Mn<sub>2</sub>HfWO<sub>8</sub> (space group Cmmm) by PET-OMat-S (machine-learned potential) (remark: not the ground state; without LO-TO splitting) -> highest Γ-point phonon frequency 776 cm^-1
Mg<sub>3</sub>Y<sub>3</sub>Zn<sub>2</sub>Al (space group P-62m) by PBEsol (remark: without LO-TO splitting) -> highest Γ-point phonon frequency 312 cm^-1
RhPt<sub>2</sub>Ni<sub>2</sub>Al<sub>5</sub> (space group P4/mmm) by PET-OMat-S (machine-learned potential) (remark: without LO-TO splitting) -> highest Γ-point phonon frequency 369 cm^-1
Ta<sub>4</sub>Nb<sub>5</sub> (space group P-3m1) by PET-OMat-S (machine-learned potential) (remark: without LO-TO splitting) -> highest Γ-point phonon frequency 186 cm^-1
Mg<sub>3</sub>IrGa<sub>3</sub>Ge<sub>2</sub> (space group P-62m) by PBEsol (remark: without LO-TO splitting) -> highest Γ-point phonon frequency 238 cm^-1
Pb4CdS3Se2 (space group I4mm) by PBEsol (remark: without LO-TO splitting) -> highest Γ-point phonon frequency 211 cm^-1
BeCdSSe (space group P3m1) by PBEsol (remark: without LO-TO splitting) -> highest Γ-point phonon frequency 514 cm^-1
SrCoNiP<sub>2</sub> (space group I-4m2) by MACE-MPA-0 (machine-learned potential) (remark: without LO-TO splitting) -> highest Γ-point phonon frequency 316 cm^-1
MgPb<sub>2</sub>S<sub>3</sub> (space group Immm) by MACE-MPA-0 (machine-learned potential) (remark: without LO-TO splitting) -> highest Γ-point phonon frequency 229 cm^-1
RuAsSe (space group P21) by PET-OMat-S (machine-learned potential) (remark: without LO-TO splitting) -> highest Γ-point phonon frequency 306 cm^-1
HfIrGe (space group P6<sub>3</sub>mc) by PET-OMat-S (machine-learned potential) (remark: without LO-TO splitting) -> highest Γ-point phonon frequency 224 cm^-1
Ba2NiZn (space group R3m) by SevenNet-0 (machine-learned potential) (remark: without LO-TO splitting) -> highest Γ-point phonon frequency 132 cm^-1
Nb<sub>5</sub>VW<sub>4</sub> (space group P4/mmm) by PBEsol (remark: without LO-TO splitting) -> highest Γ-point phonon frequency 260 cm^-1
TiTaNbRu<sub>3</sub> (space group P4mm) by PET-MAD-S 1.6 (machine-learned potential) (remark: without LO-TO splitting) -> highest Γ-point phonon frequency 237 cm^-1
WFePt<sub>2</sub> (space group I4/mmm) by EAM (force field) (remark: without LO-TO splitting) -> highest Γ-point phonon frequency 214 cm^-1
HfTiMoNi (space group F-43m) by MACE-MPA-0 (machine-learned potential) (remark: without LO-TO splitting) -> highest Γ-point phonon frequency 196 cm^-1